{"compound": "Mg3Nb6O11", "space_group": "P-3m1, No. 164", "system": "titanium on the niobium site, on 1 of 12 sublattice sites", "method": "DFT (PBEsol)", "substitution energy E_sub [eV]": -0.73}
{"compound": "Bi2Cs2La2S", "space_group": "I4/mmm, No. 139", "method": "HSEsol", "density of states N(E) averaged over approximately EF ± 0.4 eV [states/eV per atom]": 0.315}
{"compound": "B2 AlRu", "system": "arsenic on the ruthenium site, 12.5% As substitution", "method": "hybrid DFT (HSE06)", "remark": "doubtful", "density of states N(E) averaged over approximately EF ± 0.4 eV [states/eV per atom]": 0.326}
{"compound": "h-Al2Ti", "system": "cobalt on the aluminum site (site 3 of 3), on 1 of 24 sublattice sites", "method": "r2SCAN+rVV10", "density of states N(E) averaged over approximately EF ± 0.4 eV [states/eV per atom]": 0.519}